DFT results

At the r2SCAN level, monoclinic FeNi (space group C2/m, no. 12) shows a states at the Fermi level per eV per atom of its element (Fe 3d) of 0.37 and a states at the Fermi level per eV per atom of its element (Ni 3d) of 0.68.